First-principles data

* monolayer GaS on a polar monolayer of α-In2Se3, 2×2 on √3×√3 cells, rotated by 30°, the polar layer strained to fit, the polar layer's dipole away from GaS, which lies on its sixfold side: r²SCAN+rVV10 (remark: not checked against measurements) E_v of GaS (vacuum level below the polar layer set to zero) -5.171 eV, conduction band discontinuity, E_c(GaS) − E_c(polar layer) 1.930 eV, E_CB of GaS on the vacuum scale (zero in the vacuum beneath the polar layer) -2.457 eV